Computed values

Within transition-state theory with Eckart tunneling on PBE0-D3(BJ)//ωB97X-D3(BJ), the gas-phase oxidative addition of CH3CH2I to IrCl(CO)3 to form Ir(C2H5)ClI(CO)3 (remark: the same calculation in ωB97M-V missed its lab check on rates; may be far slower at low pressure; backside and radical paths weren't searched) is found to have a log10 rate constant (cm3 molecule-1 s-1, 100 °C, high-P limit) of -34.0, a log10 rate constant (cm3 molecule-1 s-1, 200 °C, high-P limit) of -30.0, a log10 rate constant (cm3 molecule-1 s-1, 300 °C, high-P limit) of -27.4 and a log10 rate constant (cm3 molecule-1 s-1, 400 °C, high-P limit) of -25.5.
an orthorhombic (Pca2_1) ZrO2(001) ferroelectric capacitor with Ti-terminated TiN(111) electrodes at zero bias (8 cation planes thick, rock-salt TiN strained to fit the film, abrupt single-domain model, polarization counted from cubic fluorite, with 1 O added for each outermost cation at its top interface, polarized toward the top interface, planes counted from the interface that the polarization points away from) was studied in r2SCAN+rVV10 (remark: not checked against measurements), where its local density of states at the Fermi energy in cation plane 1 equals 0.24 per eV per cation, its local density of states at the Fermi energy in cation plane 2 equals 0.015 per eV per cation, its local density of states at the Fermi energy in cation plane 3 equals 0.0015 per eV per cation, its local density of states at the Fermi energy in cation plane 4 equals 0.00017 per eV per cation, its local density of states at the Fermi energy in cation plane 5 equals 0.00020 per eV per cation and its local density of states at the Fermi energy in cation plane 6 equals 0.0021 per eV per cation.
Within DFT (r2SCAN), a defect pair of an Al-for-Y substitution and a Hf-for-Y substitution in cubic Y2O3 in Ia-3 (charge 0, C1 symmetry, atom: the defect's Al, with 4 O as neighbours) is found to have an Einstein wavenumber ν̃_E in the stiffest direction with the remaining atoms held fixed of 490 cm^-1, an Einstein wavenumber along the intermediate principal axis (all other atoms fixed) of 457 cm^-1 and a lowest vibrational wavenumber from the single-atom partial Hessian (all other atoms frozen) of 372 cm^-1.
the Mg-doped Σ5 (001) twist grain boundary of fcc Ir (on Ir sites, solute coverage 2.71 atoms/nm²) was studied in r2SCAN + Landauer transport (remark: this method missed its lab check on pure metals' clean boundaries; may not be converged), where its added area-specific resistance vs. the undoped boundary equals 0.224 fΩ m², its area-normalized resistance equals 0.827 fΩ m², its 1 − T̄ (T̄ = mean electron transmission probability) equals 62.6 % and its Landauer conductance divided by cross-sectional area equals 0.7570 ×10¹⁵ S/m².
The ligand transfer F* + SnCl2 → Cl* + SnFCl, which hands Cl to a top Hf atom (originally bonded to 5 F and 3 O) on fluorinated monoclinic HfO2(-111), with 18.3 F per nm² (1.31 nm² cell) was studied in r2SCAN+rVV10 (remark: this method missed its lab check on barriers; a lower path may exist; the barrier may be largely the molecule's release from another site; the product has a lower form; the products lie above the transition state; the saddle covers only part of the step; the starting site has a lower form; the surface is metastable, as it has a lower form), where its overall activation energy with desorption included, taken as the largest climb from any state to a later one equals 3.51 eV.
a single Co adatom on Ta(110) with Mo in a quarter of its top layer was studied in r2SCAN+rVV10 (remark: functionals disagree on its spin; the added element's arrangement is assumed), where its nearest Mo neighbor distance at the minimum-energy binding site equals 2.42 Å, its height above the topmost atom of the clean surface at the most stable adsorption site equals 1.67 Å, its Bader charge at the most stable site equals -0.48 e and its size of the adatom's Hirshfeld spin moment at its lowest-energy binding site equals 1.78 μ_B.
Within RPBE, bcc W asymmetric Σ27 35.4° (1 -4 1)/(-11 -4 5) grain boundary with interstitial C (site 55 of 77, sorted from most to least stable with an ML potential, 0.78 solute atoms nm⁻²) (remark: not checked against measurements; may depend on the cell's size) is found to have an E_seg relative to the most stable site in bulk W (negative if bound) of -0.78 eV.
Within transition-state theory on r2SCAN+rVV10, the reaction O-H* + SiH3Cl → O-SiH3* + HCl (first ligand exchange) on OH-terminated α-cristobalite SiO2(101) with 4.9 OH nm⁻² as single silanols (in-plane supercell area of 1.63 nm²) (remark: this method missed its lab check on barriers) is found to have a log_10 r for barrier crossing from the gas phase (r in s⁻¹ per unoccupied site, p = 1 Torr, T = 100 °C) of -5.2, a log_10 r for barrier crossing from the gas phase (r in s⁻¹ per unoccupied site, p = 1 Torr, T = 200 °C) of -3.8, a log_10 r for barrier crossing from the gas phase (r in s⁻¹ per unoccupied site, p = 1 Torr, T = 300 °C) of -2.9, a log_10 r for barrier crossing from the gas phase (r in s⁻¹ per unoccupied site, p = 1 Torr, T = 400 °C) of -2.3, a decadic logarithm of the unimolecular rate constant (s⁻¹) for reaction of the adsorbed complex at 100 °C of 1.1 and a decadic logarithm of the unimolecular rate constant (s⁻¹) for reaction of the adsorbed complex at 200 °C of 3.3.
Within BEEF-vdW on rev-vdW-DF2 geometries, an ordered monolayer of the alcohol C12H26O (R-OH → RO* + ½ H2, R = dodecyl) on pristine (100) facet of Cu (remark: this kind of calculation missed its lab check) is found to have a most stable coverage by energy per molecule (among 3.94, 4.51 and 5.26) of 4.51 molecules/nm².
The band of the O-H stretch of hydrogen-bonded OH bonded to two Zn (one mode per cell) at the reacting site after the step O-HfCl3* + H2O → O-HfCl2(OH)* + HCl (earlier: HfCl4 binds at O-H and loses Cl as HCl) on amorphous InGaZnO4 with 6.9 OH/nm² (in-plane cell area of 1.2 nm²) was studied in rev-vdW-DF2 (remark: not checked against measurements; one small patch, and a learned potential made the glass; other bonds also changed, which the equation doesn't show; the product may have lower forms), where its IR intensity per cell with the field normal to the surface equals 31 km/mol.
A free-standing (001) nanofilm (thickness 1.05 nm) of Ni2Si in Pnma (slab of 18 atomic planes cleaved to leave Ni 0.64 Å above the underlying Si plane on each face, conduction along [010] at 300 K) was studied in DFT (r2SCAN) (remark: not checked against measurements), where its ballistic Landauer conductance per unit width at μ − EF = -0.2 eV equals 6.33 G₀/nm, its ballistic Landauer conductance per unit width at μ − EF = -0.1 eV equals 7.89 G₀/nm, its ballistic Landauer conductance per unit width at μ − EF = +0.1 eV equals 8.00 G₀/nm and its ballistic Landauer conductance per unit width at μ − EF = +0.2 eV equals 9.72 G₀/nm.
aqueous-phase scission of the silicon–oxygen bond in SiF3-OSi(OH)3 (a molecular model for SiO2) by the F⁻ ion (no additional explicit waters, 1 M etchant, associative pathway) was studied in ωB97M-V/C-PCM//B3LYP-D4 (remark: this method missed its lab check; rough, as its top isn't a saddle; with so few waters the barrier may be far off), where its Gibbs free energy barrier at 25 °C (largest rise from the reactants or any preceding minimum) equals 165.8 kJ mol⁻¹ and its log10 of the Eyring rate constant per bond (s⁻¹) at 25 °C and 1 M etchant equals -16.2.
Within LAK on r2SCAN geometries, a Ga atom (bonded to 4 O; 3.98 Å from the defect) at an O vacancy holding two H (charge +2; as one H on metal and a hydroxyl; the missing O was bonded to 2 Ga and 1 Zn; nearest metals Ga at 1.7 Å, Ga at 1.9 Å, Zn at 2.3 Å, Zn at 2.7 Å and Ga at 3.4 Å) in gallium zinc oxide (amorphous, 1 Ga per 1 Zn) (remark: such values missed their lab check; a learned potential made the glass) is found to have a C_Q(⁷¹Ga) of -9.6 MHz.
An O atom (bonded to 2 In and 2 Zn; 3.00 Å from the defect) at an O vacancy holding one H (charge +1; as H on metal; the missing O was bonded to 5 Zn; nearest metals Zn at 1.9 Å, Zn at 2.0 Å, Zn at 2.1 Å, Zn at 2.4 Å and Zn at 2.5 Å) in indium zinc oxide (amorphous, 1 In per 2 Zn) was studied in HSE06 on r2SCAN geometries (remark: such values missed their lab check; a learned potential made the glass), where its ¹⁷O quadrupole coupling C_Q (eQV_zz/h) equals -3.34 MHz.
An O atom (bonded to 3 In and 1 Ga; 2.94 Å from the defect) at interstitial H (charge -1; as H on metal; nearest metals Zn at 1.6 Å, In at 1.9 Å, In at 3.0 Å, In at 3.4 Å and In at 3.5 Å) in a-In–Ga–Zn–O with cation ratio In:Ga:Zn = 3:1:1 was studied in DFT (r2SCAN) (remark: such values missed their lab check; a learned potential made the glass; usually not the lowest form at this charge), where its ¹⁷O quadrupole coupling C_Q (eQV_zz/h) equals -1.56 MHz and its EFG asymmetry parameter η equals 0.85.
Within DFT (r2SCAN), a defect pair of a Ta-for-Hf substitution and an O vacancy in ordered Hf0.5Zr0.5O2 in Pc (polar orthorhombic phase, alternating Hf/Zr (001) layers, charge state +1, O site coordinated by 2 Hf (2.13–2.25 Å) and 2 Zr (2.13–2.26 Å)) (remark: such values missed their lab check) is found to have an initial-state O 1s core-level binding energy shift relative to the pristine crystal for an atom 4.5 Å from the defect center of 0.25 eV.